Within RPBE + harmonic transition-state theory on rescaled r2SCAN geometries and vibrations, Ar interstitial migration in MoN (space group Pnma, No. 62) (ground state Ar on a N site with the N ejected, along the fast axis [010], p(Ar) = 1 bar, ideal dilute solution, compound formation neglected) (remark: not checked against measurements; the defect's cell may have distorted, which slightly raises its energy; the small cell strains the interstitial, raising its energy; the barrier along one axis is at rougher settings; one hop wasn't confirmed by a DFT saddle, so a barrier may be higher) is found to have a base-10 logarithm of the permeability in atoms per meter per second at 100 °C of -184.9, a base-10 logarithm of the permeability in atoms per meter per second at 400 °C of -96.1 and a base-10 logarithm of the permeability in atoms per meter per second at 800 °C of -54.9. the reaction CH3CH(CH3)CH3* → CH3C(CH3)CH3* + H* on Al-terminated NiAl(100) was studied in optB88-vdW//rev-vdW-DF2 (remark: the same calculation in rev-vdW-DF2 missed its lab check), where its forward barrier Ea,fwd, referenced to the adsorbed reactant equals 1.25 eV and its transition-state energy relative to the gas-phase reactant equals 0.81 eV. the ligand exchange reaction [Ce(H2PO4)(H2O)8]³⁺ + H2PO4⁻ → [Ce(H2PO4)2(H2O)7]²⁺ + H2O in water (ligand, in any protonation state: phosphate) was studied in PBE0-D3(BJ)/SMD//B3LYP-D4 with no outer waters (remark: the same calculation in ωB97M-V/SMD missed its lab check; the method's mean absolute error on like measurements is 10.0 log units), where its log10 of the stability constant at 25 °C equals 14.1. Within r²SCAN, a Ga atom (bonded to 5 O; 3.26 Å from the defect) at an O vacancy with one H 2.4 Å away (charge -1; as H on metal; the missing O was bonded to 2 Ga and 1 Zn; the metals nearest to the vacant site are Ga at 1.5 Å, Zn at 1.7 Å, Ga at 2.1 Å, Ga at 2.6 Å and Ga at 2.9 Å) in amorphous Ga-Zn-O with Ga:Zn = 5:1 (remark: such values missed their lab check; a learned potential made the glass; metals trap two of the electrons) is found to have a ⁷¹Ga quadrupole coupling constant (C_Q) of 19.4 MHz and an asymmetry parameter of the nuclear quadrupole interaction of 0.88. gaseous Fe(C6H6)(C4H6) (name: (benzene)(butadiene)iron) was studied in binary-encounter-Bethe (BEB) theory on Hartree-Fock orbitals with an ωB97M-V threshold (remark: not checked against measurements; its ionization threshold is unsure), where its total electron ionization cross section at 8 eV equals 0.894 Å², its total electron ionization cross section at 10 eV equals 2.26 Å², its total electron ionization cross section at 12 eV equals 3.62 Å², its total electron ionization cross section at 15 eV equals 6.17 Å², its total electron ionization cross section at 20 eV equals 11.0 Å² and its total electron ionization cross section at 30 eV equals 18.7 Å². interstitial hydrogen in amorphous indium germanium oxide (In:Ge = 5:1) (realization no. 4 of the 155-atom cell, electron chemical potential at the CBM, atomic reference ½H2) was studied in DD-PBE0 (remark: a learned potential made the glass; not checked against measurements), where its ΔEf of the most stable configuration among the sites, q = +1 equals -1.07 eV and its formation energy E_f at the most favorable site for charge -1, with the -1 state restricted to the hydride equals 0.44 eV. an O vacancy with added H near the interface of amorphous HfO2 on amorphous Al2O3 (5.5 Å into the amorphous HfO2 from interface 1) was studied in HSE06 (remark: one site in one model; the passivant doesn't stay bonded at the defect; its depth differs with its charge; this method missed its lab check), where its isotropic 177Hf hyperfine parameter at the most spin-polarized atom in charge state +2 equals 103.9 MHz. Within DD-PBE0, interstitial hydrogen in amorphous indium zinc oxide (In:Zn = 2:1) (realization no. 7 of the 168-atom cell, electron chemical potential at the CBM, atomic reference ½H2) (remark: a learned potential made the glass; the activation energy is too high, to judge by measurements) is found to have an E_form,min + E_mig (long-range), charge +1 of 0.15 eV. Within r2SCAN on HSE06 geometries, the Zn-Al pair (ZnGa–AlGa) in GaN (charge 0, spin 1/2, about C1 symmetry, nucleus: Ga with 4 N at 1.93 to 1.96 Å, 1.95 Å from the atom with the most spin, the highest in isotropic coupling's size of 3 such) is found to have a ⁶⁹Ga quadrupole coupling constant of 11.0 MHz and a net spin within the atom's Voronoi cell of -0.004 electrons. The vacancy-S pair (VSi–SC) in 4H-SiC (4H polytype, charge -1, spin 1/2, on the hexagonal site of C and the quasi-cubic site of Si, about C1 symmetry, nucleus: Si with 4 C at 1.84 to 1.91 Å, 1.84 Å from the atom with the most spin) was studied in HSE06 (remark: the isotropic part lacks core polarization), where its weakest principal silicon-29 hyperfine coupling equals 33.2 MHz, its median-magnitude eigenvalue of A(²⁹Si) equals 33.7 MHz and its ²⁹Si principal hyperfine coupling constant of largest magnitude equals 35.4 MHz. Within ωB97M-V//ωB97X-D3(BJ), gaseous AcOnBu (name: butyl acetate) (remark: the ion is at best metastable) is found to have an O 2p AO contribution to the excess-electron MO (fragmented anion) of 70 %, a C 2p AO contribution to the excess-electron MO (fragmented anion) of 25 % and a spatial extent (rms radius) of the excess-electron orbital in the fragmented anion of 2.1 Å. The Zr-Sr pair (ZrHf–SrHf) in monoclinic HfO2 (space group P2_1/c, No. 14) (charge -1, spin 1/2, about C1 symmetry, nucleus: Hf with 7 O at 1.97 to 2.28 Å, 2.1 Å from the atom with the most spin) was studied in PBEsol on HSE06 geometries (remark: the isotropic part lacks core polarization), where its Hf-177 isotropic HFCC equals -15.1 MHz and its ¹⁷⁷Hf anisotropic hyperfine parameter b (A∥ = a + 2b) equals -1.02 MHz. Within HSE06, B on Si's site next to Hf on Si's site in alpha-quartz SiO2 (space group P3221) (in its lowest form at each charge) (remark: the supercell may bias an open shell's anisotropy; not checked against measurements) is found to have a rate of change of formation energy with (001) in-plane biaxial tensile strain at charge 0 of -17 meV/%, a strain derivative of the defect formation energy for uniaxial stress along [100] (tensile strain positive), charge state 0, minimum over defect orientations of -44 meV/% and a dE_f/dε for uniaxial stress ∥ [100] (ε > 0 in tension, q = 0, max. over orientations) of 48 meV/%. Within transition-state theory on HSE06-D3(BJ)//r2SCAN+rVV10 with a CCSD(T) cluster correction, the etch step (*Ge)2(*GeH)Ge(OH) + HCl(g) → (*Ge)2(*GeH)GeCl + H2O(g) (HCl replacing OH) on Ge(100)-(2×1), with one OH and one H on each dimer, and every OH on the same side of the row (at the Ge that starts bonded to O at 1.80, Ge at 2.44, Ge at 2.45 and Ge at 2.52 Å, whose 1.80 Å bond breaks, 1.28 nm² cell) (remark: r2SCAN+rVV10 missed its lab check on barriers; a higher saddle may lie on the way; a proton is already shared or passed in the adsorbed state; the saddle covers only a later part of the step) is found to have a base-10 logarithm of the first-order rate constant in s⁻¹ for reaction of the adsorbed reactant at 25 °C of 8.6, a base-10 logarithm of the first-order rate constant in s⁻¹ for reaction of the adsorbed reactant at 250 °C of 10.5 and a base-10 logarithm of the first-order rate constant in s⁻¹ for reaction of the adsorbed reactant at 600 °C of 11.5. the second TS in the aqueous Si-O bond-breaking reaction between H3PO4 and the Si(OH)2F-OSi(OH)3 cluster model of SiO2 (2 further explicit waters, etchant at 1 mol/L, associative path; at this point: Si-O breaks and H transfer) was studied in B3LYP-D4/C-PCM, where its interatomic distance r(Si-O) for the bond to the departing group equals 1.908 Å and its imaginary frequency (absolute value) equals 600 cm⁻¹. a Si vacancy near the interface of Si4O5N2 on Si(001) (7.7 Å into the Si from interface 1, at a site bonded to 4 Si) was studied in TASK (remark: one site in one model; one charge is only metastable; a nearby site is lower; a lower state of another sort isn't counted; a broken-symmetry spin state; the same calculation in HSE06 missed its lab check), where its Fermi energy relative to the Si VBM at which charge states +1 and 0 are equally stable equals -0.18 eV. Within r2SCAN on HSE06 geometries, the Cu-Zn pair (Cu_{i}–Zn_{Al}) in α-Al2O3 (charge +1, spin 1/2, about C1 symmetry, nucleus: Zn with 6 O at 1.93 to 2.13 Å and 1 Cu at 2.18 Å, part of the defect, 2.18 Å from the atom with the most spin) is found to have a CQ(⁶⁷Zn) of -3.19 MHz and a net spin within the atom's Voronoi cell of -0.003 electrons. vacancy-compensated Sr-doped Pca2₁ Hf0.5Zr0.5O2, Sr on 3.12% of cation sites and vacancies on 1.56% of O sites ((001) film, -1% biaxial strain, Zr16Hf15SrO63 SQS cell, homogeneous polarization switching with polar and spacer layers interchanged) was studied in PBEsol (remark: the same calculation in r2SCAN+rVV10 missed its lab check; real films switch at far lower fields), where its intrinsic coercive field for forward switching, from the steepest slope of the energy path equals 11.1 MV/cm and its intrinsic Ec from the steepest slope of the path (backward) equals 9.8 MV/cm. Within r²SCAN, an O atom (bonded to 3 Ga; to 1 In and 3 Ga without the defect; 3.48 Å from the defect) at an O vacancy holding one H (charge +1; as H on metal; the missing O was bonded to 1 In, 2 Ga and 1 Zn; nearest metals Ga at 2.0 Å, Zn at 2.1 Å, In at 2.3 Å, Ga at 2.4 Å and Ga at 3.4 Å) in amorphous In-Ga-Zn oxide (In:Ga:Zn = 2:3:1) (remark: not checked against measurements; a learned potential made the glass; includes a lasting rearrangement of the glass; without the cell's charged background, about 0.2 eV higher per unit of positive charge; with the core hole its sign may differ) is found to have an initial-state O 1s core-level shift (CLS) from the mean O binding energy in the defect-free film of 0.09 eV and an initial-state ΔBE(O 1s) vs. the same atom without the defect of -0.21 eV. Within HISS, Sb on La's site in hexagonal La2O3 (space group P-3m1) (net spin 0 μB at charge 0 and 1 μB at charge -1) (remark: one charge is never the lowest (negative U); from an extrapolated curve; such values missed their lab check) is found to have a lattice relaxation energy in charge state -1, starting from the relaxed structure of charge state 0 of 2.04 eV and a dimensionless Huang–Rhys coupling constant S for the defect relaxing in charge state -1 from its charge 0 geometry of 96. Within RPBE//rev-vdW-DF2, HF/ZrSi2(021) (c < a < b setting, Si-terminated) (remark: the same calculation in rev-vdW-DF2 missed its lab check on binding energies) is found to have an adsorption free energy in the harmonic approximation at 200 °C and 10 Pa of 0.87 eV, an adsorption free energy in the harmonic approximation at 300 °C and 10 Pa of 1.09 eV and an adsorption free energy in the harmonic approximation at 400 °C and 10 Pa of 1.30 eV. Within r2SCAN with half a core hole, an O atom (neighbours Zn at 1.92 Å (which has 4 O), In at 2.04 Å (4 O), In at 2.07 Å (5 O)) in amorphous In-Zn-O with In:Zn = 5:1 (pristine, quenched model 4, 1 eV broadening, energies calibrated against the measured ZnO peak) (remark: such values missed their lab check; a learned potential made the glass) is found to have an O K-edge onset energy (σ = 0.25 Mb) of 531.33 eV, a centre of gravity of the oxygen K-edge X-ray absorption spectrum over 528–548 eV of 538.74 eV, a 1st peak energy in O K-XANES (of 4 peaks) of 533.5 eV, an energy of the 2nd of 4 maxima in the oxygen K-edge X-ray absorption spectrum of 537.7 eV, an O K-edge XAS peak energy E_peak (3rd of 4) of 543.1 eV and an energy of the 4th of 4 peaks in the oxygen K-edge X-ray absorption spectrum of 546.3 eV. Within rev-vdW-DF2, the band of the bend of OH bonded to Si (mixed with the Si-O stretch of OH bonded to Si; motion of the slab's own bonds; 2 modes per cell) at the reacting site after the step O-H* + MoO2Cl2 → O-MoO2Cl* + HCl on Si0.5Ge0.5(100) decorated with OH on each dimer's Si atom and H on its Ge atom, zigzag along the row (1.2 nm² supercell) (remark: one random arrangement of the alloy; the product may have lower forms) is found to have a harmonic band position averaged over modes with intensities as weights of 915 cm⁻¹. One HF molecule in GeS2 in the amorphous state was studied in transition-state theory on PBE0-D3(BJ) on r2SCAN+rVV10 geometries (remark: not checked against measurements; a learned potential made the glass; may hold only below about 10^4 Pa; uncertain by an order of magnitude or more; a real film may be far more permeable), where its log10 P (P in mol m⁻¹ s⁻¹ Pa⁻¹, dilute gas, 25 °C, median of 5 cells) equals -13.8.